Calculated properties

According to TASK, interstitial O near SiO2 on the (0001) and (000-1) faces of 4H-SiC (0.4 Å into the amorphous SiO2 from interface 2, the C face, (000-1), of 4H-SiC against SiO2, bonded to 1 C + 1 Si at charge +1, bonded to 3 Si at charge -2) (remark: one site in one model; one charge is only metastable; the same calculation in HSE06 missed its lab check) has an E_t − E_v (+1/0), 4H-SiC of -1.70 eV and an E_t − E_v (0/-1), 4H-SiC of 3.06 eV.